Calculated properties

Compound, Symmetry, System, Method, Remark, Result
PVO4, "I41/amd, tetragonal", -, rSCAN, doubtful: it includes the strain energy of another functional's geometry, enthalpy of formation -2.47 eV atom⁻¹
VHf2N3, "Immm, orthorhombic", -, BEEF-vdW, -, net spin moment 0.30 μ_B/atom
CdNaPTe4, "I-4, tetragonal", -, vdW-DF3-opt2, -, calculated lowest direct bandgap 1.039 eV
ordered Sn0.25Si0.75, "R-3m, rhombohedral", under biaxial strain of +1.5% in the (0001) plane, HSE12s, -, volume per atom 24.0 A^3/atom
Li2AuGe, F-43m, -, DFT (r2SCAN), -, electron-phonon resistivity at 300 K 13.0 μΩ·cm
K2NiF4-type Ca2SiO4, -, -, ωB97X, -, calculated lowest direct bandgap 12.22 eV
Zn4Cu2Mg, "I4/mmm, tetragonal", -, DFT (PBEsol), -, calculated energy band gap 0.00 eV
PtMnTe4, P2/m, -, vdW-DF-cx, not the ground state; doubtful: it includes the strain energy of another functional's geometry, enthalpy of formation -0.18 eV atom⁻¹
Mg3PBr3, "Pm-3m, cubic", -, PET-OMAD-S (machine-learned potential), -, enthalpy of formation -1.20 eV atom⁻¹
ordered GaP0.2Sb0.8, "R3m, rhombohedral", lattice parameters set to In5PSb4 values, DFT (PBEsol), without LO-TO splitting, highest optical phonon frequency at Γ 270 1/cm
AlGa3As2Sb2, "P3m1, trigonal", -, DFT (PBEsol), -, volume per atom 25.6 A^3/atom
Ga2Zn3Pd3Ba3Si, "Cm, monoclinic", -, optPBE-vdW, -, volume per atom 24.9 A^3/atom
MgSe, "P42/mnm, tetragonal", under biaxial strain of -0.8% in the (100) plane, PBEsol+D4, -, "strain energy per atom -0.264 meV/atom; average in-plane normal stress (+ tensile, − compressive) 0.133 GPa"
ordered Sn0.75Si0.25O2, "Cmmm, orthorhombic", -, DFT (PBEsol), -, calculated lowest direct bandgap 1.255 eV
V3Ta2Ge, "R-3m, rhombohedral", -, hybrid DFT (HSE06), -, density of states within about 0.2 eV of the Fermi energy 0.626 states/eV per atom
ScCoFeGe2, I-4m2, -1.5% biaxial strain in the (001) plane, DFT (r2SCAN), -, "density of states within about 0.2 eV of the Fermi energy 0.573 states/eV per atom; strain energy per atom 5.535 meV/atom; average in-plane normal stress (+ tensile, − compressive) -3.914 GPa"